| Compound | Symmetry | Method | Remark | ΔE_mix vs. Ama2 LiOH and Ama2 LiSH [meV/atom] |
|---|---|---|---|---|
| Li4SO3H4 | Pm | RPA@r2SCAN | doubtful: the cell and its end members may not have kept one structure | 38.27 |